Formula & Case & Method & Remark & Result \\
\hline
bare Mo(110) & H2 adsorbed on a full inhibitor layer of C6H6 (bound by C6H6 → C6H5* + ½ H2; 2.6 per nm²), 1.54 nm² cell & r2SCAN+rVV10 & this method missed its lab check on layers' densities and losses & molecular adsorption energy (negative if bound) -0.09 eV \\
pristine (100) surface of TiN & Mo(CO)6 adsorbed on a full inhibitor layer of hexanethiol (bound by HexSH → C6H13S* + ½ H2; 5.6 per nm²), lateral cell area: 1.78 nm² & r2SCAN+rVV10 & its electronic state is in doubt & shortest distance from the molecule's O to an inhibitor's H 2.53 Å; height of the precursor's Mo above the undisturbed layer's top heavy atom 4.0 Å; net Bader charge of the adsorbed molecule -0.02 e \\
amorphous HfO$_{2}$ with 6.7 OH/nm² & trimethylindium adsorbed on a full inhibitor layer of (dimethylamino)trimethylsilane (bound by SiMe3(NMe2) + H* → SiC3H9* + C2H7N; 2.5 per nm²), less one molecule per cell,, surface cell area 1.19 nm², p = 10 Pa & transition-state theory on rev-vdW-DF2//r2SCAN+rVV10 & not checked against measurements; one patch of a glass that a learned potential made; with estimated vibrations & log10 of the equilibrium fractional coverage by the intact molecule, ignoring reactions (250 °C) -7.0 \\
non-crystalline Ta$_{2}$O$_{5}$ (OH coverage 4.7 nm⁻²) carrying the O-Ru(dmpd)* fragment of O-H* + Ru(dmpd)2 → O-Ru(dmpd)* + Hdmpd & H2 adsorbed, lateral cell area: 1.27 nm² & r2SCAN+rVV10 & one patch of a glass that a learned potential made; the precursor's own reaction is doubtful; the reference surface relaxed to a lower form; the slab has a lower form & shortest distance from the molecule's H to the surface's Ru 1.70 Å; elongation of the molecule's most stretched H-H bond on adsorption 18 %; net Bader charge of the adsorbed molecule -0.02 e \\